Compound & Symmetry & Method & Specific isochoric heat capacity c$_v$ at T = 298 K [J/g·K] \\
\hline
monoclinic Na$_2$ZnGeO$_4$ & Pc, #7 & DFT-r2SCAN & 0.631 \\
ZrCuSiAs-type LaMnAsO & P4/nmm & DFT-r2SCAN & 0.317 \\
CuAuAl2S4 & I-42m & DFT-r2SCAN & 0.395 \\
CsB3O5 & P212121 & DFT-r2SCAN & 0.498 \\